Simulation summary

CaNiGe3 in I4mm | DFT (r2SCAN) | net magnetic moment μ: 0.00 Bohr magnetons per atom
Mg4CdO5 in R-3m | hybrid DFT (HSE06) | net magnetic moment μ: 0.00 Bohr magnetons per atom
FeGaLa$_{2}$O$_{6}$ in P2$_{1}$/c, monoclinic | hybrid DFT (HSE06) | volume per atom: 12.0 A^3/atom
NaNdS$_{2}$ in R$\bar{3}$m, rhombohedral, (10$\bar{1}$7) surface | r²SCAN+rVV10 | specific surface energy: 0.64 J/m²
Ni$_{6}$O$_{8}$Pt in Fm$\bar{3}$m, cubic | DFT (r2SCAN) | net magnetic moment μ: 0.00 Bohr magnetons per atom
Y2ScIrO6 in P21/c | DFT (r2SCAN) | G: 77 GPa | Young's modulus E: 206 GPa
Li$_{10}$Mg$_{3}$N$_{10}$Zn$_{7}$ in C222, orthorhombic, (011) surface | DFT (r2SCAN) | specific surface energy: 1.29 J/m²
4H-silicon carbide, (20$\bar{2}$1) surface | DFT (r2SCAN) (remark: may be polar) | specific surface energy: 3.46 J/m² [experimental value: SiC (phase not stated): mean surface energy = 2.8 J/m² (ceramic)]